patronite VS4 in C2/c was studied in r²SCAN+rVV10, where its largest atom-resolved magnetic moment equals 0.96 μ_B, its magnetization equals 0.00 T and its min(E_non-FM) − E_FM equals -117 meV per magnetic atom.
Rb₂GeIr₃O₁₂ in R-3m was studied in r²SCAN, where its largest atom-resolved magnetic moment equals 0.68 μ_B, its magnetization equals 0.00 T, its absolute value of the spin polarization at E_F equals 0.00 % and its min(E_non-FM) − E_FM equals -19 meV per magnetic atom.
RuSF2 in P21 was studied in r²SCAN+rVV10 (remark: the magnetic order is undecided), where its largest atom-resolved magnetic moment equals 1.07 μ_B, its magnetization equals 0.00 T, its absolute value of the spin polarization at E_F equals 0.00 % and its min(E_non-FM) − E_FM equals -5 meV per magnetic atom.
Sr₅CoP₄ in P-1 was studied in r²SCAN (remark: the magnetic order is undecided), where its largest atom-resolved magnetic moment equals 0.80 μ_B, its magnetization equals 0.03 T, its absolute value of the spin polarization at E_F equals 44 % and its min(E_non-FM) − E_FM equals 0.0 meV per magnetic atom.
Within r²SCAN, YMgFe2 in P4/nmm (remark: the magnetic order is undecided) is found to have a largest atom-resolved magnetic moment of 2.83 μ_B, a magnetization of 0.77 T, an absolute value of the spin polarization at E_F of 28 % and a min(E_non-FM) − E_FM of 0.0 meV per magnetic atom.
Ba5CAs2 in P21 was studied in r²SCAN, where its largest atom-resolved magnetic moment equals 0.06 μ_B and its magnetization equals 0.00 T.
Cs₄Cu₅ZnHf₂F₂₄ in C2/m was studied in r²SCAN+U (remark: the magnetic order is undecided), where its largest atom-resolved magnetic moment equals 0.80 μ_B, its magnetization equals 0.02 T and its min(E_non-FM) − E_FM equals -23 meV per magnetic atom.
CrSn2O6 in P42/mnm was studied in r²SCAN+U+rVV10 (remark: the magnetic order is undecided), where its largest atom-resolved magnetic moment equals 1.76 μ_B, its magnetization equals 0.23 T and its min(E_non-FM) − E_FM equals 1 meV per magnetic atom.